r2SCAN+rVV10 gives monoclinic C10H8IN3NiO [C2/m, no. 12] a field gradient Vzz (Ni) of 7.74 ×10²¹ V/m², a field gradient's asymmetry (Ni) of 0.34, a quadrupole coupling size (Ni) of 30.3 MHz, a highest NQR line (Ni) of 15.5 MHz, a field gradient Vzz (O) of 8.23 ×10²¹ V/m² and a field gradient's asymmetry (O) of 0.36.

r2SCAN+rVV10 gives triclinic C28H32CdN2O4P2S4 [P-1, no. 2] a field gradient Vzz (N) of -7.65 ×10²¹ V/m², a field gradient's asymmetry (N) of 0.27, a quadrupole coupling size (N) of 3.78 MHz, a highest NQR line (N) of 3.09 MHz, a field gradient Vzz (Cd) of 3.12 ×10²¹ V/m² and a field gradient's asymmetry (Cd) of 0.35.

r2SCAN+rVV10 gives CsK2TaTe4 [I-42m] a field gradient Vzz (Te) of 3.17 ×10²¹ V/m² and a field gradient's asymmetry (Te) of 0.07.

r2SCAN gives cubic HgZrF6 [Fm-3m, no. 225] a field gradient Vzz (Hg) of 0.00 ×10²¹ V/m², a field gradient Vzz (Zr) of 0.00 ×10²¹ V/m², a field gradient Vzz (F) of 8.15 ×10²¹ V/m² and a field gradient's asymmetry (F) of 0.00.

r2SCAN predicts that Y3VB7 [Cmcm] has a field gradient Vzz (V) of 4.42 ×10²¹ V/m², a field gradient's asymmetry (V) of 0.17, a quadrupole coupling size (V) of 5.55 MHz and a highest NQR line (V) of 1.19 MHz.

r2SCAN+rVV10 predicts that monoclinic Tl2In2SnCl6 [C2/m, no. 12] has a field gradient Vzz (Tl) of 4.13 ×10²¹ V/m², a field gradient's asymmetry (Tl) of 0.34, a field gradient Vzz (In) of 4.34 ×10²¹ V/m², a field gradient's asymmetry (In) of 0.98, a quadrupole coupling size (In) of 80.9 MHz and a highest NQR line (In) of 12.4 MHz.

r2SCAN gives rhombohedral Fe2Co4AlSi [R-3m, no. 166] a field gradient Vzz (Fe) of 0.06 ×10²¹ V/m², a field gradient's asymmetry (Fe) of 0.00, a field gradient Vzz (Al) of 0.14 ×10²¹ V/m², a field gradient's asymmetry (Al) of 0.00, a quadrupole coupling size (Al) of 0.481 MHz and a highest NQR line (Al) of 0.144 MHz.

r2SCAN+rVV10 predicts that trigonal PbCd2Cl6 [P-31m, no. 162] has a field gradient Vzz (Pb) of 0.40 ×10²¹ V/m², a field gradient's asymmetry (Pb) of 0.00, a field gradient Vzz (Cd) of 0.54 ×10²¹ V/m², a field gradient's asymmetry (Cd) of 0.00, a field gradient Vzz (Cl) of -9.38 ×10²¹ V/m² and a field gradient's asymmetry (Cl) of 0.36.

r2SCAN+rVV10 gives C24H24N6O8S2Zn [P-1] a field gradient Vzz (Zn) of -3.21 ×10²¹ V/m², a field gradient's asymmetry (Zn) of 0.83, a quadrupole coupling size (Zn) of 9.46 MHz, a highest NQR line (Zn) of 2.57 MHz, a field gradient Vzz (S) of -2.40 ×10²¹ V/m² and a field gradient's asymmetry (S) of 0.68.

r2SCAN predicts that monoclinic Sc8Co2Ru [C2/m, no. 12] has a field gradient Vzz (Co) of -4.56 ×10²¹ V/m², a field gradient's asymmetry (Co) of 1, a quadrupole coupling size (Co) of 46.3 MHz, a highest NQR line (Co) of 8.86 MHz, a field gradient Vzz (Ru) of -5.52 ×10²¹ V/m² and a field gradient's asymmetry (Ru) of 0.69.

r2SCAN gives Sr3YSn6 [R-3c] a field gradient Vzz (Sr) of -1.14 ×10²¹ V/m², a field gradient's asymmetry (Sr) of 0.93, a quadrupole coupling size (Sr) of 8.43 MHz, a highest NQR line (Sr) of 1.30 MHz, a field gradient Vzz (Y) of 0.17 ×10²¹ V/m² and a field gradient's asymmetry (Y) of 0.00.

r2SCAN predicts that monoclinic MnFe3As4 [Pm, no. 6] has a field gradient Vzz (Mn) of -2.91 ×10²¹ V/m², a field gradient's asymmetry (Mn) of 0.98, a quadrupole coupling size (Mn) of 23.2 MHz and a highest NQR line (Mn) of 6.15 MHz.

r2SCAN+rVV10 gives BaSc2Bi2S [P4/mmm] a field gradient Vzz (Ba) of -0.84 ×10²¹ V/m², a field gradient's asymmetry (Ba) of 0.00, a quadrupole coupling size (Ba) of 4.80 MHz, a highest NQR line (Ba) of 2.40 MHz, a field gradient Vzz (Sc) of 5.19 ×10²¹ V/m² and a field gradient's asymmetry (Sc) of 0.94.

r2SCAN gives tetragonal MgZrWO6 [P42nm, no. 102] a field gradient Vzz (Mg) of 0.38 ×10²¹ V/m², a field gradient's asymmetry (Mg) of 0.33, a quadrupole coupling size (Mg) of 1.82 MHz, a highest NQR line (Mg) of 0.535 MHz, a field gradient Vzz (Zr) of 5.34 ×10²¹ V/m² and a field gradient's asymmetry (Zr) of 0.26.

r2SCAN+U+rVV10 gives RbLiCuBr4 [P-1] a field gradient Vzz (Rb) of 1.85 ×10²¹ V/m², a field gradient's asymmetry (Rb) of 0.27, a quadrupole coupling size (Rb) of 5.98 MHz, a highest NQR line (Rb) of 3.03 MHz, a field gradient Vzz (Li) of -0.081 ×10²¹ V/m² and a field gradient's asymmetry (Li) of 0.64.

r2SCAN predicts that tetragonal TiRh4Zn2In [P4/mmm, no. 123] has a field gradient Vzz (Ti) of -0.18 ×10²¹ V/m², a field gradient's asymmetry (Ti) of 0.00, a quadrupole coupling size (Ti) of 1.05 MHz, a highest NQR line (Ti) of 0.225 MHz, a field gradient Vzz (Rh) of -3.15 ×10²¹ V/m² and a field gradient's asymmetry (Rh) of 0.50.

r2SCAN predicts that Fe2Co3Pt2 [C2/m] has a field gradient Vzz (Fe) of -0.88 ×10²¹ V/m² and a field gradient's asymmetry (Fe) of 0.44.

r2SCAN gives monoclinic La2Cu7Zn2Al [P2/m, no. 10] a field gradient Vzz (La) of 5.97 ×10²¹ V/m², a field gradient's asymmetry (La) of 0.22, a quadrupole coupling size (La) of 29.7 MHz, a highest NQR line (La) of 6.34 MHz, a field gradient Vzz (Zn) of 3.02 ×10²¹ V/m² and a field gradient's asymmetry (Zn) of 0.26.

r2SCAN predicts that tetragonal Li2CaPaF8 [I-4, no. 82] has a field gradient Vzz (Ca) of -0.69 ×10²¹ V/m², a field gradient's asymmetry (Ca) of 0.00, a quadrupole coupling size (Ca) of 0.679 MHz and a highest NQR line (Ca) of 0.146 MHz.

r2SCAN+rVV10 predicts that triclinic ReTe2Cl12 [P-1, no. 2] has a field gradient Vzz (Re) of 1.06 ×10²¹ V/m², a field gradient's asymmetry (Re) of 0.36, a quadrupole coupling size (Re) of 49.5 MHz, a highest NQR line (Re) of 14.5 MHz, a field gradient Vzz (Te) of -26.3 ×10²¹ V/m² and a field gradient's asymmetry (Te) of 0.04.

r2SCAN+rVV10 gives monoclinic KScGeTe3 [P21/m, no. 11] a field gradient Vzz (K) of -0.85 ×10²¹ V/m², a field gradient's asymmetry (K) of 0.60, a quadrupole coupling size (K) of 1.24 MHz, a highest NQR line (K) of 0.658 MHz, a field gradient Vzz (Sc) of -0.75 ×10²¹ V/m² and a field gradient's asymmetry (Sc) of 0.58.

r2SCAN+U gives trigonal Sr3Ta2VO9 [P-3m1, no. 164] a field gradient Vzz (Ta) of 2.18 ×10²¹ V/m², a field gradient's asymmetry (Ta) of 0.04, a quadrupole coupling size (Ta) of 167 MHz, a highest NQR line (Ta) of 35.8 MHz, a field gradient Vzz (V) of 0.127 ×10²¹ V/m² and a field gradient's asymmetry (V) of 0.55.

r2SCAN+rVV10 gives tetragonal Cs2Sr2BiP [P4mm, no. 99] a field gradient Vzz (Sr) of -5.43 ×10²¹ V/m², a field gradient's asymmetry (Sr) of 0.44, a quadrupole coupling size (Sr) of 40.0 MHz, a highest NQR line (Sr) of 6.56 MHz, a field gradient Vzz (Bi) of 15.1 ×10²¹ V/m² and a field gradient's asymmetry (Bi) of 0.00.

r2SCAN+rVV10 gives rhombohedral CaZrSb2 [R3m, no. 160] a field gradient Vzz (Ca) of -1.67 ×10²¹ V/m², a field gradient's asymmetry (Ca) of 0.00, a quadrupole coupling size (Ca) of 1.65 MHz, a highest NQR line (Ca) of 0.353 MHz, a field gradient Vzz (Zr) of -3.29 ×10²¹ V/m² and a field gradient's asymmetry (Zr) of 0.00.

r2SCAN+rVV10 predicts that MnGaAlSe4 [I-4] has a field gradient Vzz (Mn) of 1.15 ×10²¹ V/m², a field gradient's asymmetry (Mn) of 0.01, a quadrupole coupling size (Mn) of 9.16 MHz, a highest NQR line (Mn) of 2.75 MHz, a field gradient Vzz (Ga) of -0.53 ×10²¹ V/m² and a field gradient's asymmetry (Ga) of 0.04.

r2SCAN+rVV10 predicts that triclinic C16H12CoN8 [P-1, no. 2] has a field gradient Vzz (Co) of -22.1 ×10²¹ V/m², a field gradient's asymmetry (Co) of 0.02, a quadrupole coupling size (Co) of 225 MHz and a highest NQR line (Co) of 48.2 MHz.

r2SCAN+rVV10 gives orthorhombic NaAgC5O5·2H2O [Pbcm, no. 57] a field gradient Vzz (Na) of -0.61 ×10²¹ V/m², a field gradient's asymmetry (Na) of 0.02, a quadrupole coupling size (Na) of 1.54 MHz, a highest NQR line (Na) of 0.769 MHz, a field gradient Vzz (Ag) of -10.7 ×10²¹ V/m² and a field gradient's asymmetry (Ag) of 0.95.

r2SCAN gives Ca4Ni3Ga [Pmm2] a field gradient Vzz (Ga) of 5.88 ×10²¹ V/m², a field gradient's asymmetry (Ga) of 0.91, a quadrupole coupling size (Ga) of 24.3 MHz and a highest NQR line (Ga) of 13.7 MHz.

r2SCAN predicts that hexagonal Ta2BP [P63/mmc, no. 194] has a field gradient Vzz (Ta) of -5.66 ×10²¹ V/m², a field gradient's asymmetry (Ta) of 0.00, a quadrupole coupling size (Ta) of 434 MHz, a highest NQR line (Ta) of 93.0 MHz, a field gradient Vzz (B) of 0.21 ×10²¹ V/m² and a field gradient's asymmetry (B) of 0.00.

r2SCAN predicts that monoclinic MgZr2Au6 [C2/m, no. 12] has a field gradient Vzz (Mg) of 0.28 ×10²¹ V/m², a field gradient's asymmetry (Mg) of 0.18, a quadrupole coupling size (Mg) of 1.34 MHz, a highest NQR line (Mg) of 0.400 MHz, a field gradient Vzz (Zr) of -2.96 ×10²¹ V/m² and a field gradient's asymmetry (Zr) of 0.67.

r2SCAN+rVV10 gives triclinic C20H20CdN2O8 [P-1, no. 2] a field gradient Vzz (N) of -7.53 ×10²¹ V/m², a field gradient's asymmetry (N) of 0.25, a quadrupole coupling size (N) of 3.72 MHz, a highest NQR line (N) of 3.02 MHz, a field gradient Vzz (Cd) of -5.39 ×10²¹ V/m² and a field gradient's asymmetry (Cd) of 0.48.

r2SCAN predicts that monoclinic CeGe2O6 [C2/c, no. 15] has a field gradient Vzz (Ce) of -10.3 ×10²¹ V/m², a field gradient's asymmetry (Ce) of 0.52, a field gradient Vzz (Ge) of 4.29 ×10²¹ V/m², a field gradient's asymmetry (Ge) of 0.52, a quadrupole coupling size (Ge) of 20.3 MHz and a highest NQR line (Ge) of 3.32 MHz.